Crystal; Symmetry; Theory; Remark; Mixing energy relative to Ga3Sc2AlN6 and Ga3Sc2AlP6 in the P31m structure [meV atom⁻¹]
Ga3Sc2AlPN5; #143; LDA; doubtful: it includes the strain energy of another functional's geometry; -17.93